Simulation summary

crystal & symmetry & method & result \\
\hline
La$_{2}$OCl$_{3}$ & C2/m & r²SCAN+rVV10 shifted to the HSE06 gap & zero-frequency electronic refractive index 2.25; high-frequency relative permittivity 5.05; optical constant n at 589 nm 2.75; birefringence Δn at long wavelengths 0.092; optical birefringence at 589 nm 2.205; lowest photon energy with direct absorption coefficient α$_{dir}$ ≥ 1 μm⁻¹ 1.79 eV \\
TiS$_{2}$O$_{6}$ & P2$_{1}$/c & r²SCAN with spin–orbit coupling & spin-orbit-induced spin splitting in the valence band 0.00 meV; spin-splitting coefficient α$_{VB}$ 0.00 eV Å; SOC-induced conduction-band spin splitting 0.00 meV; spin-splitting coefficient α for conduction electrons 0.00 eV Å \\
SnAl$_{4}$Au$_{3}$Ba$_{2}$ & P-4m2 & DFT-r2SCAN & Drude plasma energy ħΩ_p 4.13 eV; √⟨v_F²⟩ 5.75 ×10⁵ m/s; figure of merit ρ$_{0λ}$ 17.4 ×10⁻¹⁶ Ω m²; lowest plasma frequency ω$_{p}$ 2.79 eV; ω$_{p}$,max 4.66 eV; ρλ along the most favorable axis 13.6 ×10⁻¹⁶ Ω m² \\
SrPtSb & I41md & r²SCAN+rVV10 & visible transmittance T$_{vis}$ at a film thickness of 10 nm 47 %; spectral width of the hyperbolic regime 0.06 eV; mean ε2 over 800–2500 nm (interband only, no Drude term) 15 \\
PdCuLa$_{2}$O$_{6}$ & P2$_{1}$/c & DFT-HSE06 & largest sphere-integrated Cu moment magnitude 0.76 μ_B \\
Sr$_{3}$AsP & C2/c & r²SCAN+rVV10 & energy spacing of the two uppermost valence bands 0.10 eV \\
ThCr2Si2-type Co$_{2}$LaSi$_{2}$ & - & DFT-r2SCAN & V$_{zz}$ at the La nucleus -6.96 ×10²¹ V/m²; electric field gradient asymmetry η at the lanthanum nucleus 0.00; size of the La NMR quadrupolar coupling C$_{Q}$ 34.6 MHz; highest nuclear quadrupole resonance frequency of lanthanum 7.42 MHz; V$_{zz}$ at the Co nucleus -3.27 ×10²¹ V/m²; electric field gradient asymmetry η at the cobalt nucleus 0.47 \\
C10H6I2 & Cc & DFT-HSE06 & computed direct gap E$_{g}$^dir 2.08 eV; computed E$_{g}$ (with SOC) 2.04 eV; computed lowest direct energy gap with spin–orbit effects 2.06 eV \\
MnRu4Al3 & P4/mmm & DFT-r2SCAN & shortest Mn–Ru bond length 2.57 Å; shortest Ru–Al bond length 2.57 Å \\
PuRbCsO$_{3}$ & C2/c & r²SCAN+U & net magnetization 0.67 μ_B/atom \\
RuKH$_{2}$Cl$_{8}$ & P-1 & r²SCAN+rVV10 & computed band gap E$_{g}$ 1.09 eV \\
K$_{3}$NaS$_{2}$O$_{6}$ & P-3m1 & DFT-r2SCAN & size of the S NMR quadrupolar coupling C$_{Q}$ 31.8 MHz; highest nuclear quadrupole resonance frequency of sulfur 15.9 MHz; V$_{zz}$ at the O nucleus 12.1 ×10²¹ V/m²; electric field gradient asymmetry η at the oxygen nucleus 0.08; size of the O NMR quadrupolar coupling C$_{Q}$ 7.52 MHz; highest nuclear quadrupole resonance frequency of oxygen 2.25 MHz \\